HSE06-D3//r2SCAN+rVV10 gives atomic F adsorbed on fluorinated α-Al2O3(0001), with 15.3 bridging F per nm² (coverage 0.73 per nm²) (remark: not checked against measurements; the gap nearly closes, so it's sensitive to the cell and method; a bond of the surface opens) an energy of adsorption, negative when adsorption is favorable of -0.16 eV and an adsorption energy referenced to half a gas-phase F2 molecule of 0.62 eV.
r2SCAN+rVV10//rev-vdW-DF2 predicts that SiHOH adspecies on the Si termination of tetragonal WSi2(112) (remark: the same calculation in rev-vdW-DF2 missed its lab check) has an E_form (ref. H2O(g), SiH4(g), H2(g)) of -1.55 eV.
ωB97M-V//ωB97X-D3(BJ) predicts that the gas-phase dissociation ZnH(OtBu)⁺ → Zn(OtBu) + H⁺ (remark: not checked against measurements) has a dissociation energy at 0 K of 8.05 eV.
a collision-limit estimate on ωB97M-V//PBE0-D3(BJ) gives the gas-phase reaction V(OEt)4 → V(OEt)3 + OEt (remark: not checked against measurements) a log10 of an upper bound on the high-pressure rate constant in s⁻¹ at 200 °C of -15.1, a log10 of an upper bound on the high-pressure rate constant in s⁻¹ at 300 °C of -8.8 and a log10 of an upper bound on the high-pressure rate constant in s⁻¹ at 400 °C of -4.3.
r2SCAN+rVV10 predicts that the reaction SnCl4(g) → SnCl3* + Cl* (dissociative adsorption; the two halves go to the two atoms of one dimer) at whichever two nearby dimer atoms give the lowest path (bare Si and bare Si) on clean Si(001)-(2×1) (2.36 nm² simulation cell) (remark: this method missed its lab check on barriers; no saddle was found) has a reaction barrier referenced to the starting point of the path of 0.00 eV.
r2SCAN-D4//ωB97X-D3(BJ) predicts that electron attachment to an isolated SnH(OH)2 molecule with dissociation into neutral SnH(OH) and the OH⁻ anion (remark: not checked against measurements) has an E_th (thermochemical, 0 K) of 0.87 eV.
r2SCAN+rVV10 gives a freestanding HfO2 membrane with (111) faces and 3 cation layers, derived from the cubic Fm-3m polymorph (clean surface, symmetry-constrained) (remark: not checked against measurements; keeps its phase only while its symmetry is held) a surface energy σ (mean of both faces) of 1.34 J/m², an E_rel (reference: bulk monoclinic P21/c) of 818.8 meV per cation, a ΔE above the lowest-energy configuration found for the same film of 11 meV per cation and an absolute vacuum-level difference between the two surfaces of 0.00 eV.
B3LYP-D4/C-PCM predicts that the third intermediate in the aqueous cleavage of the Si-N bond of Si(NH2)2F-NHSiH3 (a cluster model of silicon nitride) by HF with H3PO4 (3 further explicit waters, etchant at 1 mol/L, its parts already together, associative path; at this point: adduct) has an interatomic distance r(Si-N) for the bond to the departing group of 1.800 Å, a new-bond length d(Si–O) of 1.865 Å and an angle between the newly formed bond and the leaving-group bond of 88 °.
r2SCAN+rVV10 gives MoCl5 adsorbed on a full inhibitor layer of butanethiol (bound by BuSH + OH* → C4H9S* + H2O; 5.6 per nm²) on Cu2O(100) surface bearing 5.6 bridging OH groups per nm², representing the native oxide of copper (1.43 nm² periodic slab model) (remark: not checked against measurements; the adsorbed precursor is ionized, so this holds only at about one per cell) an E_ads of the molecule (negative = bound) of -0.96 eV.
ωB97M-V//ωB97X-D3(BJ) predicts that the gas-phase dissociation Ru(EtCp)Et(CO)⁻ (rearranged) → RuEt(CO) + EtCp⁻ (remark: not checked against measurements) has a dissociation energy at 0 K of 3.12 eV.
optB88-vdW//rev-vdW-DF2 gives layer of C adatoms on the (211) surface of Ir (periodic surface cell of 1.09 square nanometres) a mean energy of formation per adsorbate from CH4(g) and H2(g) at 0.9 per nm² of 1.32 eV, a mean energy of formation per adsorbate from CH4(g) and H2(g) at 3.7 per nm² of 1.54 eV and a mean energy of formation per adsorbate from CH4(g) and H2(g) at 5.5 per nm² of 1.70 eV.
transition-state theory on r2SCAN+rVV10 predicts that the reaction Si-O + NH3 → Si-NH2 + H-O of one molecule with one Si-O bond in amorphous Si36F8O68 representing fluorosilicate glass (SiOF) with 7 at.% F (attack on Si bonded to 1 F and 3 O, at one 1.61 Å bond chosen for a low-energy TS, the leaving O linking 2 Si at 135°) (remark: not checked against measurements; the glass is a bond-switching model; other bonds change too; includes the molecule's move from another atom, where it may react more easily; no tunnelling or back reaction) has a log10 prefactor (s⁻¹, incl. ZPE term, 25 °C) of 14.2, a log10 of the reaction rate constant k in s⁻¹ at 400 °C, starting from the molecular precursor state beside the bond of 5.0, a log10 prefactor (s⁻¹, incl. ZPE term, 400 °C) of 13.3, a log10 of the reaction rate constant k in s⁻¹ at 900 °C, starting from the molecular precursor state beside the bond of 8.2 and a log10 prefactor (s⁻¹, incl. ZPE term, 900 °C) of 13.0.
HISS gives O-site vacancy in amorphous quaternary In–Ga–Zn–O, In:Ga:Zn = 1:1:4 (mean across sites) (remark: a learned potential made the glass; not checked against measurements; in r2SCAN it would probably ionise first at most sites; a larger cell would probably lower r2SCAN's barrier at most sites) a minimum activation energy for a single vacancy jump, charge state 0 of 2.20 eV.
scalar-relativistic r2SCAN gives an isolated pair of neutral Co and Kr atoms (lowest electronic state found, positive if the Kr end is positive) an electric dipole moment μ(r = 0.6 Å) of -1.18 D, an electric dipole moment μ(r = 0.7 Å) of -0.82 D, an electric dipole moment μ(r = 0.8 Å) of 1.89 D, an electric dipole moment μ(r = 0.9 Å) of 0.63 D, an electric dipole moment μ(r = 1 Å) of -0.32 D and an electric dipole moment μ(r = 1.1 Å) of -0.81 D.
r2SCAN on r2SCAN+rVV10 geometries predicts that the reaction Si-N + NH3 → Si-NH2 + H-N of one molecule with one Si-N bond in amorphous hydrogenated silicon carbonitride (a-SiCN:H) containing 39 at.% hydrogen (Si36N22C28H54 model) (one site chosen for a low TS, d(Si–N) = 1.77 Å, neighbors: 2 N + 2 C (attacked Si), 1 H + 2 Si (leaving N), angles to the bond at N = 116°, 118°) (remark: barely checked against measurements; the glass is a bond-switching model; probably about 0.2 eV too low, to judge by coupled cluster on molecules) has a transition-state energy relative to the gas-phase molecule and pristine glass of 0.95 eV and a barrier height from the molecule's lowest-energy configuration adjacent to the bond of 1.20 eV.
r2SCAN+rVV10 predicts that polar o-ZrO2 with 12.5% of the cations replaced by Y and 3.12% of the O sites left vacant as compensation ((111) film, in-plane biaxial strain 0%, a single quasi-random Zr28Y4O62 configuration) (remark: a more distorted form of the stress-free polar phase is lower) has a mean net Bader charge of Y of 2.26 e, a mean net Bader charge of Zr of 2.68 e and a mean net Bader charge of O of -1.36 e.